Calculated properties

compound & space group & case & functional & remark & result \\
\hline
Sr2MgS3 & P-3m1 & - & rev-vdW-DF2 & - & theoretical min. direct gap 3.047 eV \\
orthorhombic CaZnHf$_{2}$O$_{6}$ & Imm2 & - & r2SCAN+D3(BJ)-ATM & - & average electron effective mass 0.47 m_0 \\
Al$_{2}$AgRuTi$_{2}$ & No. 187 & - & r²SCAN & - & atomic volume 15.4 Å³/atom \\
tetragonal ZnAgSb & P4/nmm & - & HSE & - & formation energy per atom 0.02 eV per atom \\
Au2InAlS2Se2 & C2 & - & r²SCAN & - & a 8.162 Å; density 6.308 g/cc; average nearest-neighbour interatomic distance 2.365 Å; lattice angle β of the conventional cell 132.9 deg \\
Cu6SnWSe4S4 & Imm2 & - & GGA-PBEsol & - & G$_{H}$ 23.17 GPa; VRH Young's modulus 61.65 GPa; highest phonon frequency at q = 0 for the cell used in the calculation 424.0 cm^-1; Cu$_{6}$SnWSe$_{8}$–Cu$_{6}$SnWS$_{8}$ mixing energy (F$\bar{4}$3m endmembers as reference) 1.764 meV/atom; Poisson's ratio from the Hill-averaged bulk and shear moduli 0.331; longitudinal sound speed in the polycrystalline material 4.007 km s⁻¹ \\
tetragonal Ag$_{4}$SnSb & P4/mmm & (110)-plane biaxial strain: +0.5% & HSE & doubtful: the k-mesh, or the interpolation on it, may be too coarse & atomic volume 20.5 Å³/atom \\
orthorhombic In$_{3}$BP$_{3}$Sb & Amm2 & - & PET-OMat-S (machine-learned potential) & - & atomic volume 24.3 Å³/atom \\